{"compound": "Sn3Ge3Si4", "space_group": "Imm2", "method": "DFT (LDA)", "remark": "doubtful: it includes the strain energy of another functional's geometry", "alloy formation enthalpy from the Imm2 parent compounds Ge₃Si₂ and Sn₃Si₂ [meV atom⁻¹]": 18.75}